First-principles data

Calculations on 30° Shockley partial dislocation with an V interstitial in Si (Fd-3m) (Burgers vector 1/6⟨112⟩, line along ⟨110⟩, glide plane (111), core structure: glide set, with its core atoms paired along the line, one defect per 15.4 Å of line) with r²SCAN yield a shortest interatomic distance from V in the bulk crystal (charge state +1) of 2.47 Å, a Lowdin charge of V, bulk defect in charge state +1 of 0.61 e and a Hirshfeld moment on the V atom in the bulk crystal (q = +1) of 2.41 μB.